{"formula": "orthorhombic Ge2 N2 O1", "sg": "Cmc2₁", "case": "uniaxial [010] strain of +3%, laterally clamped", "xc": "GGA-PBEsol", "εs": 8}
{"formula": "orthorhombic magnesium orthosilicate", "sg": "Cmc2₁", "case": "external pressure of 10 GPa", "measured": "Mg2SiO4 (forsterite, Pnma) at ambient pressure: static permittivity = 6.2 (298 K)", "xc": "r²SCAN", "εs": 12}
{"formula": "MgZn4S3Se2", "sg": "R3m", "xc": "r²SCAN", "εs": 8}
{"formula": "tetragonal K5 Li1 O2 Po1", "sg": "P4/mmm", "xc": "r2SCAN+D3(BJ)-ATM", "εs": 7}
{"formula": "monoclinic Au2 Ba3 Br2 O4 Sr1", "sg": "Cm", "xc": "GGA-PBEsol", "εs": 9}
{"formula": "triclinic Ba1 Cl4", "sg": "P1̄", "xc": "r²SCAN", "εs": 10}
{"formula": "K2NiF4-type dicalcium silicate", "case": "+0.8% [110] uniaxial strain", "xc": "r²SCAN", "εs": 15}
{"formula": "tetragonal Cd1 Mg2 Te4 Zn1", "sg": "P4̄m2", "xc": "GGA-PBEsol", "εs": 10}